Calculated properties

r2SCAN run on cubic Hf3VN (Pm-3m) finished: density of states within about 0.2 eV of the Fermi level = 0.689 states/eV per atom
PET-OMat-S (machine-learned potential) run on tetragonal NbCrN (P4/nmm), ε_biax = +1.6% in the (100) plane finished: energy relative to the unstrained cell = 6.997 meV/atom, mean in-plane stress, positive in tension = 6.044 GPa
rVV10+SOC run on W3InO9 (P6mm) finished: density of states within about 0.4 eV of the Fermi level = 0.189 states/eV per atom
rSCAN run on tetragonal MgNa2SnS4 (P-42m), fixed MgAg2SnS4 cell finished: calculated smallest direct gap = 2.312 eV
HSE06+D3 run on monoclinic C16H12Te2 (P21/c) finished: calculated smallest direct gap = 1.779 eV, hole mass (harmonic mean over directions) = 2.713 m_e
LDA run on gamma-SeO2 (Pmc21), ε_biax = -1% in the (001) plane finished: calculated band gap = 3.4 eV
r2SCAN run on Sr2Ca2AsBiO (I4mm), -1.5% biaxial strain in the (110) plane finished: volume = 26 Å³ per atom
r2SCAN run on tetragonal TaPd8 (I4/mmm) finished: energy of formation = -0.3 eV per atom